DFT results

Ni₂Fe₃ (P4/mmm), +2.4% (001) biaxial strain; EAM (force field) (remark: doubtful: it relaxed to a cell whose proportions differ from the given one's by over 8%); mean atomic volume: 11 Å3/atom
SnSi₃O₈ (P3); PBE (remark: without LO-TO splitting); ω_max(Γ): 1189 cm⁻¹